First-principles data

CoPt2Ni3 [P3m1], (11-20) surface, 6.6 Å film / GGA-PBEsol / density of states within about 0.2 eV of the Fermi level: 1.458 states/eV per atom / spin polarisation near the Fermi level: -64.69 % / largest spin moment on one atom: 1.992 μB